Mg3TiVN5 (P21) | r2SCAN meta-GGA | density: 3.30 g/cm^3 | energy above the lowest-energy combination of other phases: 32 meV/atom | cohesive energy (E_coh): 5.13 eV atom⁻¹
Cs2SiTe3 (C2/m) | r²SCAN+rVV10 | magnetic moment: 0.00 μ_B/atom
(213)-oriented Ba4PdSb2 surface (I-42d) | r²SCAN+rVV10 | surface formation energy: 0.61 J/m^2
CaSn2(OH)6 (R-3) | TASK | calculated TASK band gap indirectness (E_dir − Eg): 0.90 eV
(100)-oriented γ-WO3 surface | r2SCAN meta-GGA | surface formation energy: 0.94 J/m^2
Li2HgSiSe4 (I-42m) | HSE06 hybrid DFT | calculated band gap: 2.27 eV
RbAg2Au3 (P6/mmm) | r2SCAN meta-GGA | calculated band gap: 0.00 eV
LaMoO3 (Pnma) | r²SCAN+U | calculated EP at the smallest direct gap: 0.04 eV | calculated absorption onset offset E_onset − Eg: 0.31 eV | optical anisotropy Δn (589 nm): 0.045 | RI at 589 nm: 2.39
Nb3BN (R-3), spin-orbit: if heavy | isotropic Eliashberg theory in r²SCAN | superconducting transition temperature from isotropic Eliashberg theory: 6.7 K
Na2GaAlSn4 (P21), temperature: 300 | r2SCAN meta-GGA | max. principal κL (300 K, BTE, r2SCAN): 1.35 W m⁻¹ K⁻¹ | isotropic average of the lattice thermal conductivity tensor at 300 K without isotopic disorder (phonon Boltzmann equation, r2SCAN meta-GGA): 1.19 W m⁻¹ K⁻¹ | Γ_4ph/Γ_total of heat-carrying phonons at 300 K (r2SCAN, BTE): 10.6 % | Λ50 at 300 K (phonon BTE, r2SCAN): 47.4 nm | κL along a at 300 K (BTE, r2SCAN): 1.03 W m⁻¹ K⁻¹ | κL along b at 300 K (r2SCAN, phonon BTE): 1.35 W m⁻¹ K⁻¹
Nb5Sn2Te2 (C2/m) | r²SCAN+rVV10 | ΔHf: -0.29 eV atom⁻¹
CdBe2Te3 (P42/mnm) | HSE06 hybrid DFT | calculated band gap: 2.56 eV
FeCo9 (P4/m) | r2SCAN meta-GGA | magnetic moment: 1.93 μ_B/atom
Cu3TeSe2 (Imm2) | r2SCAN meta-GGA | ΔHf: -0.14 eV atom⁻¹
RaGe2Te3Se2 (Fd-3m), temperature: 300 | r²SCAN+rVV10 | κL,c(300 K) from DFT (r2SCAN) + phonon BTE: 0.34 W m⁻¹ K⁻¹
Ti6Sn2O (P-3m1) | r2SCAN meta-GGA | ΔHf: -0.94 eV atom⁻¹